{"compound": "baddeleyite-type hafnium oxide", "system": "point defect Co_i, total spin moment of 0 μB in the -1 charge state and 1 μB in the -2 charge state", "method": "HISS", "remark": "a lower electronic state was found; one charge is never the lowest (negative U); the host also self-traps holes; such values missed their lab check", "vertical transition energy for radiative hole capture, initial charge state -2 [eV]": 3.20}